First-principles data

[r2SCAN+rVV10] bare Mo(110), (cyclopentadienyl)trimethoxohafnium adsorbed, 1.12 nm² cell: d(Hf_ads–Mo_surf), shortest = 2.79 Å, d(O_ads–Mo_surf), shortest = 2.07 Å, adsorption-induced elongation of the molecule's longest-stretched Hf-O bond = 13 %, q_Bader of the adsorbed molecule = -0.57 e